Task: estimate the r²SCAN+rVV10 result for amorphous Sn–In–Ga–O (16.5 at.% Sn, 14.3 at.% In, 5.9 at.% Ga and 63.3 at.% O) (remark: a learned potential made the glass).
Answer: dens. 6.488 g/cc, Young's modulus E 119 GPa, average coordination number of the cations 5.60, bond length (mean) 2.082 Å and formation energy relative to the pure elements -1.81 eV per atom

Task: estimate the r²SCAN+rVV10 result for amorphous B–Mg–O–N (31.9 at.% B, 15.7 at.% Mg, 30.4 at.% O and 22 at.% N) (remark: a learned potential made the glass).
Answer: dens. 2.362 g/cc, Young's modulus E 88.0 GPa, average coordination number of the cations 3.59, bond length (mean) 1.700 Å and formation energy relative to the pure elements -1.94 eV per atom

Task: estimate the r²SCAN+rVV10 result for amorphous Zn–Sn–Ga–O (16.7 at.% Zn, 13 at.% Sn, 11 at.% Ga and 59.3 at.% O) (remark: a learned potential made the glass).
Answer: dens. 5.879 g/cc, Young's modulus E 113 GPa, average coordination number of the cations 4.89, bond length (mean) 1.997 Å and formation energy relative to the pure elements -1.76 eV per atom

Task: estimate the r²SCAN+rVV10 result for amorphous Sn–In–Ga–O (24.9 at.% Sn, 7 at.% In, 3.2 at.% Ga and 65 at.% O) (remark: a learned potential made the glass).
Answer: dens. 6.592 g/cc, Young's modulus E 128 GPa, average coordination number of the cations 5.78, bond length (mean) 2.077 Å and formation energy relative to the pure elements -1.77 eV per atom

Q: What does a learned potential give for amorphous Al–Si–La–O–N (20.5 at.% Al, 15.6 at.% Si, 4.9 at.% La, 38.3 at.% O and 20.6 at.% N)?
A: The dens. is 3.461 g/cc, the number density of atoms is 80.89 atoms/nm³ and the average coordination number of the cations is 4.524.

Q: What does r²SCAN+rVV10 give for amorphous Sb30Ge17Te34Se19 (remark: a learned potential made the glass)?
A: The dens. is 5.554 g/cc, the Young's modulus E is 22.8 GPa, the mean number of nearest neighbours is 2.77, the bond length (mean) is 2.751 Å and the formation energy relative to the pure elements is -0.0347 eV per atom.

Task: estimate the r²SCAN+rVV10 result for amorphous Sn–In–Ga–O (17.2 at.% Sn, 14.6 at.% In, 4.8 at.% Ga and 63.4 at.% O) (remark: a learned potential made the glass).
Answer: dens. 6.591 g/cc, Young's modulus E 118 GPa, average coordination number of the cations 5.72, bond length (mean) 2.091 Å and formation energy relative to the pure elements -1.80 eV per atom

Task: estimate the r²SCAN+rVV10 result for amorphous Ta–Hf–Zr–O (23 at.% Ta, 3.8 at.% Hf, 2.7 at.% Zr and 70.5 at.% O) (remark: a learned potential made the glass).
Answer: dens. 7.808 g/cc, Young's modulus E 111 GPa, average coordination number of the cations 5.97, bond length (mean) 2.006 Å and formation energy relative to the pure elements -3.16 eV per atom

Task: estimate the r²SCAN+rVV10 result for amorphous Ag24Sb13Si10Se53 (remark: a learned potential made the glass).
Answer: dens. 5.584 g/cc, Young's modulus E 26.5 GPa, mean number of nearest neighbours 3.71, bond length (mean) 2.629 Å and formation energy relative to the pure elements -0.216 eV per atom

Task: estimate the r²SCAN+rVV10 result for amorphous Sn69In31 oxide (remark: a learned potential made the glass).
Answer: dens. 6.667 g/cc, Young's modulus E 125 GPa, average coordination number of the cations 5.84, bond length (mean) 2.095 Å and formation energy relative to the pure elements -1.76 eV per atom

Task: estimate the r²SCAN+rVV10 result for amorphous Si90Zr10 oxide (remark: a learned potential made the glass).
Answer: dens. 2.489 g/cc, Young's modulus E 67.3 GPa, average coordination number of the cations 4.13, bond length (mean) 1.674 Å and formation energy relative to the pure elements -3.02 eV per atom

Task: estimate the a learned potential result for amorphous GeSiTe (atomic ratio Ge:Si:Te = 27:20:53).
Answer: dens. 4.692 g/cc, number density of atoms 30.43 atoms/nm³ and mean number of nearest neighbours per atom 2.967

Q: What does r²SCAN+rVV10 give for amorphous Si–Al–P–O (18.1 at.% Si, 12.9 at.% Al, 3.8 at.% P and 65.2 at.% O) (remark: a learned potential made the glass)?
A: The dens. is 2.477 g/cc, the Young's modulus E is 76.9 GPa, the average coordination number of the cations is 4.08, the bond length (mean) is 1.668 Å and the formation energy relative to the pure elements is -2.95 eV per atom.

Task: estimate the r²SCAN+rVV10 result for amorphous SiSeS (atomic ratio Si:Se:S = 15:71:14) (remark: a learned potential made the glass).
Answer: dens. 3.522 g/cc, Young's modulus E 11.7 GPa, mean number of nearest neighbours 2.30, bond length (mean) 2.288 Å and formation energy relative to the pure elements -0.167 eV per atom

Task: estimate the r²SCAN+rVV10 result for amorphous GeTe (atomic ratio Ge:Te = 47:53) (remark: a learned potential made the glass).
Answer: dens. 5.509 g/cc, Young's modulus E 26.0 GPa, mean number of nearest neighbours 2.93, bond length (mean) 2.715 Å and formation energy relative to the pure elements 0.0622 eV per atom

Task: estimate the r²SCAN+rVV10 result for amorphous GeTeSe (atomic ratio Ge:Te:Se = 10:24:66) (remark: a learned potential made the glass).
Answer: dens. 4.670 g/cc, Young's modulus E 15.6 GPa, mean number of nearest neighbours 2.27, bond length (mean) 2.482 Å and formation energy relative to the pure elements 0.00922 eV per atom